ordered InP0.5As0.5 in P3m1, trigonal
functional: PET-OMat-S (machine-learned potential)
average volume per atom: 28.0 Å³/atom

cubic antiperovskite Ba3NBi, C dopant on a N site (C_N), C doping level: 14.3%
functional: DFT (PBEsol)
calculated occupied-unoccupied gap: 0.000 eV

SrCu2N2 (1 1 0) in P2/m, monoclinic, 7.5 Å thick film
functional: DFT (PBEsol)
average distance from each atom to its closest neighbor: 1.981 Å
height difference between the highest and lowest nuclei in the film: 5.315 Å
min. internuclear distance: 1.806 Å

ZnBi2O6 (0 0 1) in P4_2/mnm, tetragonal, 9.9 Å thick film
functional: PET-OMat-S (machine-learned potential)
surface energy: 1.47 J/m^2